compound	symmetry	system	method	remark	result
monoclinic diarsenic triselenide	-	Sr_As defect, 4e Wyckoff site, 3 Se neighbours, mean distance 2.42 Å	r2SCAN+rVV10 with HSE06 band edges	a charge may not be stable; this method missed its lab check	(+/3+) thermodynamic transition level above the valence band edge 0.06 eV; (+/3+) thermodynamic transition level below the conduction band edge 1.94 eV; (-/+) thermodynamic transition level above the valence band edge 0.79 eV; (-/+) thermodynamic transition level below the conduction band edge 1.21 eV
monoclinic hafnium(IV) oxide	-	(In_Hf + H_i) complex, total magnetization (μB): 1 for q = -1, 0 for q = -2, metastable minimum for q = -2	HSE06 hybrid DFT	one charge is never the lowest (negative U); the pair isn't bound at some charges; one charge would lose its carrier to a band	(2-/-) thermodynamic transition level above the valence band edge 5.77 eV; (2-/-) thermodynamic transition level below the conduction band edge -0.05 eV
rhombohedral barium metatitanate	R3m	Ir_Ba defect	r2SCAN with HSE06 band edges	spin-orbit coupling matters here, and is left out; less sure for a partly filled d or f shell; the host's gap is unsure	(-/+) thermodynamic transition level above the valence band edge 2.73 eV; (-/+) thermodynamic transition level below the conduction band edge 1.23 eV
corundum (aluminum(III) oxide)	-	(Ge_Al + Zn_Al) complex, most stable configuration of each charge state	DD-r2SCAN	its two charges lie on unlike sites or axes; not checked against measurements	(0/+) thermodynamic transition level above the valence band edge 1.15 eV; pressure derivative of the (+1/0) level position above the valence-band maximum 4 meV/GPa; pressure coefficient of EC − ε(+1/0) 47 meV/GPa
monoclinic zirconium(IV) oxide	P2_1/c	Ba_Zr defect, total magnetic moment 0 μB for q = 0 and 1 μB for q = -1	HISS	one charge is never the lowest (negative U); this method missed its lab check	(-/0) thermodynamic transition level above the valence band edge 2.35 eV; (-/0) thermodynamic transition level below the conduction band edge 3.79 eV
PbZrO3	Pbam	Mn on Zr's site	r2SCAN with HSE06 band edges	not converged with the cell's size; less sure for a partly filled d or f shell; the carriers may be the host's own; a charge may not be stable; the host's gap is unsure; this method missed its lab check	(0/3+) thermodynamic transition level above the valence band edge 0.37 eV; (0/3+) thermodynamic transition level below the conduction band edge 3.48 eV
HfZrO4	Pc	La on Zr's site next to Sr on Hf's site, an ordered alloy, in its lowest form at each charge	HSE06 hybrid DFT	the pair may not be bound; its two charges lie on unlike sites or axes; not checked against measurements	(3-/-) thermodynamic transition level above the valence band edge 1.46 eV; pressure derivative of the (-1/-3) level position above the valence-band maximum 4 meV/GPa; pressure coefficient of EC − ε(-1/-3) 6 meV/GPa
α-quartz silicon(IV) oxide	-	(S_O + Li_i) complex, total magnetic moment 1 μB for q = 0 and 0 μB for q = -1	HSE06 hybrid DFT	one charge is never the lowest (negative U)	(-/0) thermodynamic transition level above the valence band edge 5.43 eV; (-/0) thermodynamic transition level below the conduction band edge 2.39 eV
wurtzite AlN	P63mc	S on N's site next to a vacancy of Al, net spin 2 μB at charge 0 and 1 μB at charge -1, in a metastable form at charge -1	r2SCAN meta-GGA	this method missed its lab check	(-/0) thermodynamic transition level above the valence band edge 1.53 eV; (-/0) thermodynamic transition level below the conduction band edge 3.37 eV
carbon	Fd-3m	In_C defect, total magnetic moment 1 μB for q = 0 and 0 μB for q = -1	r2SCAN meta-GGA	this method missed its lab check	(-/0) thermodynamic transition level above the valence band edge 1.27 eV; (-/0) thermodynamic transition level below the conduction band edge 3.09 eV
diamond cubic elemental silicon	-	(Zn_Si + C_i) complex, total magnetic moment 1 μB for q = +1 and 0 μB for q = 0	HISS	it has rearranged away from the named sites; the same atoms are lower as another defect; this method missed its lab check	(0/+) thermodynamic transition level above the valence band edge 0.55 eV; (0/+) thermodynamic transition level below the conduction band edge 0.87 eV
alpha-NbO2	I41/a	interstitial Na	HSE06 hybrid DFT	a lower state may be missing; this method missed its lab check	(0/+) thermodynamic transition level above the valence band edge 1.22 eV; (0/+) thermodynamic transition level below the conduction band edge 0.28 eV